{"formula": "Ge1 La6 Sb2 Te3", "sg": "C2/m, monoclinic", "xc": "r2SCAN+rVV10", "mean Bader charge on lanthanum atoms [e]": 1.56, "mean Bader charge on germanium atoms [e]": -1.94, "mean Bader charge on antimony atoms [e]": -1.68, "mean Bader charge on tellurium atoms [e]": -1.36}
{"formula": "FeTiMoO6", "sg": "P42nm", "xc": "r2SCAN+U", "V/N [Å³/atom]": 10.9}
{"formula": "Sn1 Th1 Zr2", "sg": "Cmcm, orthorhombic", "xc": "DFT-r2SCAN", "density of electronic states at εF [per eV per atom]": 0.72}
{"formula": "antiperovskite Co3SnC", "sg": "Pm-3m", "xc": "DFT-r2SCAN", "magnetic moment [μB per atom]": 0.58}